We ran DFT (r2SCAN) on a Sb dopant on a Zn site in zinc-blende ZnS [#216] and found that its local magnetic moment on the Sb atom in charge state 0, within its PAW sphere is 0.30 μ_B.